Simulation summary

GdCuAs2 (space group P4/nmm), (112) surface | r²SCAN | workfunction 4.18 eV
Ti6Ge2C (space group P-3m1), (0001) surface | r²SCAN | workfunction 4.45 eV
AlCHf3(130) (space group Cmcm) | r²SCAN | workfunction 3.96 eV
hexagonal GeMn3(20-21) (space group P6_3/mmc) | r²SCAN | workfunction 4.21 eV
D03-ordered triiron aluminide(331) | r²SCAN | workfunction 4.33 eV
rock-salt ScBi (space group Fm-3m), (100) surface | r²SCAN+rVV10 | workfunction 4.18 eV
N2Ti5(21-1) (space group C2/c) | r²SCAN | workfunction 3.21 eV
Fe2Si2Y(105) (space group I4/mmm) | r²SCAN | workfunction 3.70 eV